Computed values

compound, symmetry, system, theory, remark, result
(111) face of bare aluminum, -, "ordered monolayer of the carboxylic acid C12H24O3 (R-COOH → RCOO* + ½ H2, R = 11-hydroxyundecyl), 4.15 molecules per nm², 2 per cell", rev-vdW-DF2, not checked against measurements, Φ_bare 4.23 eV
"trimethylsilylated α-cristobalite SiO2(101), with 2.4 OSiMe3 and 2.4 OH per nm²", -, "reaction O-H* + WF6 → O-WF5* + HF (first ligand exchange), 1.63 nm² cell", RPBE//r2SCAN+rVV10, not checked against measurements, pre-reaction adsorption energy (negative = energetically favorable) 0.72 eV; reaction energy with reactants and products at infinite separation 1.08 eV; energy of the separated products relative to the separated reactants for the best site identified 1.00 eV; E(adsorbed products before desorption) − E(separated reactants) 1.03 eV; gaseous product desorption energy 0.05 eV
gas-phase reaction Ta(SiH3)F4 → TaF4 + SiH3, -, -, a collision-limit estimate on CCSD(T)//PBE0-D3(BJ), not checked against measurements, "upper-bound log10 k(p→∞) at 200 °C, with k in s⁻¹ -7.0; upper-bound log10 k(p→∞) at 300 °C, with k in s⁻¹ -2.7; upper-bound log10 k(p→∞) at 400 °C, with k in s⁻¹ 0.4"
amorphous In-Ga-Zn-O (In:Ga:Zn = 1:4:1), -, "O atom (bonded to 3 Ga; 2.94 Å from the defect) at interstitial H (charge +1; as a hydroxyl; nearest metals Ga at 2.4 Å, Ga at 2.4 Å, Zn at 2.4 Å, Ga at 2.8 Å and Zn at 3.1 Å)", r²SCAN, such values missed their lab check; a learned potential made the glass, ¹⁷O quadrupolar coupling constant C_Q 4.62 MHz; quadrupole asymmetry parameter η 0.77
monoclinic Ga2O3, -, "pair made of fluorine incorporated on the oxygen sublattice and a gallium vacancy, charge -1, spin 1/2, on the Ga site with 4 O at a mean 1.84 Å and the O site with 3 Ga at a mean 1.91 Å, about Cs symmetry, nucleus: F with 2 Ga at 1.95 to 1.96 Å, part of the defect, 7.44 Å from the atom with the most spin", PBEsol on HSE06 geometries, in a test radical the isotropic part was over 25% off the all-electron value, ¹⁹F isotropic hfc constant 1.17 MHz; ¹⁹F dipolar hyperfine coupling T (A∥ = A_iso + 2T) -0.31 MHz
the reaction AlBr2Cl* → AlBrCl* + Br* on Al-terminated D023-ZrAl3(110), -, -, rev-vdW-DF2, -, "stretched Al-Br bond length in the TS geometry (bond breaking) 2.95 Å; absolute value of the transition-state imaginary frequency, frozen slab 48 1/cm; Q_ads^TS (Bader, net) -1.38 e; ZPE correction to the forward barrier -0.01 eV"
one Se atom on suspended 1H-WS2 monolayer with a closest-spaced top–bottom pair of S vacancies, -, -, rev-vdW-DF2 on r2SCAN+rVV10 geometries, barely checked against measurements, "binding energy at the most stable site (relative to the free atom, positive if bound) 5.09 eV; energy relative to an adatom on the pristine sheet, at its deepest site -3.59 eV"
R3m-structured InGaZnO4 with 4.9×10²⁰ Sn atoms per cubic centimeter in place of 4% of its Zn atoms, -, "crystal with Ga and Zn in separate layers, periodic array of neutral dopants, at the undoped r2SCAN lattice, no spin-orbit coupling", r²SCAN, not checked against measurements, "Fermi level position above the CBM (pristine host, same electron density, compensating jellium) 1.140 eV"
an O vacancy with added NH near the interface of Al2O3 on Al0.25Ga0.75N(0001), -, "0.8 Å into the amorphous Al2O3 from interface 1, the Ga face, (0001), of Al0.25Ga0.75N against Al2O3", HSE06, one site in one model; shallow levels aren't counted, stable charge state at the VBM of Al0.25Ga0.75N 2 e; thermodynamically stable charge state at EF = E_CBM in Al0.25Ga0.75N 0.00 e
atomic O adsorbed on Mo(321) precovered with 3.0 (CH3)3CN per nm², -, 1.67 nm² cell, r2SCAN+rVV10//rev-vdW-DF2, the same calculation in rev-vdW-DF2 missed its lab check on clean surfaces; the layer has a lower arrangement that the search missed; the search may have missed a lower arrangement of the layer; the clean surface's cell may differ in width, ΔE_ads relative to the clean surface (positive = weaker adsorption) 0.08 eV
Si-site Pt complexed with H in the vicinity of the Si(001)–Si3N4 interface, -, 3.9 Å into the Si from interface 1, HISS, one site in one model; shallow levels aren't counted, equilibrium trap charge state with EF at Ev of Si 1 e; equilibrium charge state at EF = EC in Si -1 e
"clean β-Mo2N-structure W2N(001), tetragonal phase", -, "ordered monolayer of the thiol C6H6S (R-SH → RS* + ½ H2, R = phenyl), 3.64 molecules per nm², 2 per cell", BEEF-vdW on rev-vdW-DF2 geometries, "this kind of calculation missed its lab check; such changes were mostly too negative; a ring has leant over, and binds through its carbons", work function change upon coating -0.91 eV
bare Rh(111) slab, -, "recoil ejection of Rh from the surface, kick along the outward normal to the Rh atom, which has 9 Rh-Rh bonds to the surface and is outermost, 0.75 nm² cell at 0 K", PBEsol on r2SCAN geometries, the same calculation in r2SCAN missed its lab check on differences between elements' cohesive energies, energy to remove a neutral Rh atom to infinity without relaxation 8.30 eV
wurtzite GaN, P63mc, "F on N's site next to Sc on Ga's site, net spin 0 μB at charge +2 and 1 μB at charge +1", r2SCAN + one-dimensional multiphonon theory with HSE06 coupling, "one charge is never the lowest (negative U); one vibration describes it poorly; from an extrapolated curve; such values missed their lab check badly, and real capture can be far faster", "direct multiphonon electron capture cross-section at 300 K, charge state +2 9.6e-16 cm²"
reaction Cu(hfac)(cod)* + O* → Cu(hfac)* + cyclo[CH(O)CH2CH2CHCHCH2CH2CH]* on Cu(111), -, "cod: 1,5-cyclooctadiene, hfac: hexafluoroacetylacetonate", RPBE//rev-vdW-DF2, this method puts whole depositions too far uphill, reaction energy with each species adsorbed separately -0.13 eV
GaSb (F-43m) with O on 6.25% of the Sb sites (1.1×10²¹ cm⁻³), -, "periodic array of neutral dopants, at the undoped r2SCAN+rVV10 lattice, site symmetry 3m, no spin-orbit coupling", HSE06 on r2SCAN geometries, "not checked against measurements; another form is close in energy, and other methods may prefer it; its carriers are neither clearly free nor bound", ΔEV on doping (host-core aligned) -0.193 eV; VBM spectral weight 77 %; O character at the top of the valence band 1.5 %
α-BeO, -, "beryllium vacancy, net spin 3 μB at charge +1 and 2 μB at charge 0", HSE06, -, mass-weighted lattice relaxation ΔQ between the +1 and 0 charge states 0.91 amu^½ Å; maximum displacement of any atom between the q = +1 and q = 0 geometries 0.11 Å
InN, -, "silicon incorporated on the indium sublattice, charge +1, no free-carrier scattering, 1e20 defects/cm³", HSE06 (partly with r2SCAN force constants) + T-matrix and Boltzmann transport, the same calculation in r2SCAN missed its lab check on dopants that give free carriers; the defect's scattering is probably a little low, average inverse relaxation time for phonon-defect scattering at 0.5 THz (force-constant change ΔK only) 0.0094 ns⁻¹; average inverse relaxation time for phonon-defect scattering at 1 THz (force-constant change ΔK only) 0.15 ns⁻¹; average inverse relaxation time for phonon-defect scattering at 1.5 THz (force-constant change ΔK only) 0.85 ns⁻¹; average inverse relaxation time for phonon-defect scattering at 2 THz (force-constant change ΔK only) 3.3 ns⁻¹; average inverse relaxation time for phonon-defect scattering at 3 THz (force-constant change ΔK only) 31 ns⁻¹; average inverse relaxation time for phonon-defect scattering at 4 THz (force-constant change ΔK only) 52 ns⁻¹
4H-SiC, -, "pair made of arsenic incorporated on the silicon sublattice and antisite silicon on the carbon sublattice, 4H polytype, charge -1, on the C site with 4 Si at 1.88 to 1.90 Å and the Si site with 4 C at 1.88 to 1.89 Å, atom: As with 3 C at 2.06 to 2.07 Å and 1 Si at 2.23 Å, part of the defect", PBEsol ΔSCF on r2SCAN geometries, "such values missed their lab check; less sure, as charge may have moved towards the hole", As 3d XPS chemical shift vs. As on the Si site (q = +1) -2.63 eV
p(2×2) asymmetric-dimer model of clean Si(100), -, "one impact of a neutral 25 eV Br atom, incident along the normal, aimed at a point 0.1 Å from the highest Si atom, on a line that passes 0.10 Å from Si at the top and 1.82 Å from Si 1.4 Å below the top, slab at 0 K", r2SCAN molecular dynamics, "one trajectory, not a mean", largest depth attained by Br along the inward normal from the uppermost host atom (negative above it) 2.05 Å; closest approach d_min of the incident particle to any Si atom 1.60 Å; largest kinetic energy acquired by a recoiling Si atom of the target 19.06 eV
"reactant-side complex (gas-phase ligand exchange, SnH2(CH3)2 + AlH3 → SnH3(CH3) + AlH2(CH3))", -, singlet, ωB97X-D3(BJ), -, Sn–C distance (bond broken in the reaction) 2.12 Å; Mayer bond order (MBO) of the Sn–C bond cleaved during the reaction 1.08; Al–H distance (bond broken in the reaction) 1.60 Å; Mayer bond order (MBO) of the Al–H bond cleaved during the reaction 0.89; d(Sn–H) for the bond formed by the reaction 2.92 Å; bond order (Mayer) of the Sn–H bond formed on going from reactants to products 0.05
"H-passivated Ge(100)-(2×1), each dimer atom bonded to one H", -, "reaction Ge-H* + SiH3(NiPr2) → Ge-SiH3* + HNiPr2 (ligand exchange on a hydrogen-ended surface), 1.28 nm² cell", RPBE//r2SCAN+rVV10, not checked against measurements, "highest minimum-to-saddle barrier 0.74 eV; reverse activation energy, taken as the largest rise from a minimum to a saddle point 0.75 eV"
α-Al2O3, R-3c, "C on Al's site next to Ge on Al's site, in its lowest form at each charge", HSE06, the supercell may bias an open shell's anisotropy; a charge isn't stable at this strain; not checked against measurements, thermodynamic transition level ε(+2/+1) relative to the valence band maximum under +2% biaxial strain in the (001) plane 4.440 eV
amorphous ternary oxide containing gallium and zinc in a mole ratio of 1 to 5, -, "H atom (neighbours Zn at 1.59 Å (which has 3 O), Zn at 1.88 Å (4 O); nearest O at 2.56 and 2.62 Å) at an O vacancy holding one H (charge 0; as H on metal; the missing O was bonded to 4 Zn; nearest metals Zn at 1.9 Å, Zn at 1.9 Å, Zn at 2.2 Å, Zn at 2.7 Å and Zn at 2.9 Å)", r²SCAN, a learned potential made the glass; it may ionize in a larger cell; this form is never the stable one in HSE06, s contribution to the local spin moment in the PAW sphere 0.015 electrons
NH3 adsorbed on the (10-15) face of ruthenium with an existing adlayer of 1.8 EtCp/nm², -, 1.69 nm² cell, r2SCAN+rVV10//rev-vdW-DF2, the same calculation in rev-vdW-DF2 missed its lab check on clean surfaces, E_ads (negative if bound) -1.09 eV
Ir self-diffusion along the coincidence interface of Ir(111) with Ta-terminated WC-type TaN(0001), -, "matched at 16:13 surface cells, rotated by 13.9°, TaN strained by 2.7% and 2.7%", RPBE, the same calculation in r2SCAN missed its lab check; an idealized interface, vacancy formation energy Ev^f (Ir) 1.07 eV; iridium self-interstitial formation energy 3.86 eV
amorphous ternary oxide containing gallium and zinc in a mole ratio of 1 to 2, -, "O atom (bonded to 3 Ga; 2.99 Å from the defect) at an O vacancy holding one H (charge +1; as H on metal; the missing O was bonded to 1 Ga and 2 Zn; nearest metals Ga at 1.8 Å, Zn at 1.9 Å, Zn at 2.6 Å, Zn at 3.4 Å and Ga at 3.4 Å)", LAK on r2SCAN geometries, such values missed their lab check; a learned potential made the glass, ¹⁷O quadrupolar coupling constant C_Q 5.35 MHz
2H-WSe2 (P63/mmc) with S on 2.08% of the Se sites (6.7×10²⁰ cm⁻³), -, "bulk layered crystal, periodic array of neutral dopants, at the undoped r2SCAN+rVV10 lattice, no spin-orbit coupling", TASK on r2SCAN+rVV10 geometries, not checked against measurements, "doped-to-undoped conduction band velocity ratio at the filling level for one electron per dopant, corrected for supercell band folding 0.99; spectral weight of the unfolded conduction band at the level corresponding to one electron per dopant 99 %; S-derived fraction of the conduction band (CB) at the nominal Fermi level for one electron per impurity 0.3 %; contribution of the replaced host atom to the conduction band before doping, at the Fermi level for one electron per dopant 0.5 %"
HfO2/SiO2/Si(001), -, O atom (bonded to 2 Si at 1.65 to 1.66 Å with an angle of 142°; 5.8 Å from the defect's centre; 0.1 Å into the Si from the Si/SiO2 interface at the channel's upper face) at interstitial H (charge 0; spin moment 1 μB; 1.4 Å into the amorphous SiO2 from the Si/SiO2 interface at the channel's upper face) in a stack, HSE06, one small model of the interface, O IAO charge (ground state) -0.89 e
aqueous [Hf(C4H3O6)(H2O)5]⁺, -, "dodecahedral, singlet, ligand bound by 1 alcohol O and 2 carboxyl O, protonated at alcohol O; ligand, in any protonation state: L-tartrate", ωB97M-V/SMD//B3LYP-D4 with no outer waters, -, highest occupied orbital eigenvalue εH -9.761 eV; lowest unoccupied molecular orbital (LUMO) energy (state may be diffuse) 0.442 eV; ΔE_solv (continuum model) -579.0 kJ mol⁻¹; dipole moment in the center-of-mass frame 31.72 D
InP, -, "pair made of oxygen incorporated on the phosphorus sublattice and antisite phosphorus on the indium sublattice, charge +3, C3v symmetry, local vibrational mode: the 3rd highest of 5 found about its light atoms", HSE06 at r2SCAN's lattice, may lie within the host's longitudinal optical band, "ω_harm (64-site cell, 1 k-point) 369 1/cm"
gaseous Os(C12H13)(C5Me5) (C12H13 has SMILES CC1(C)C=CC=C2C=CC=C[C-]21), -, "from the crystal with space group P21/c, 4 formula units per primitive cell, hypothetical packing copied from the Ru analogue", rev-vdW-DF2, -, net dipole moment 1.86 D; mean bond length ⟨d(Os–C)⟩ 2.215 Å